Computed values

hexagonal Y5Si3 (P6_3/mcm), reaction: uptake_S
functional: the RPA on a reaction (on r2SCAN's orbitals)
energy given off on taking up solid S by the RPA: 4.17 eV per S atom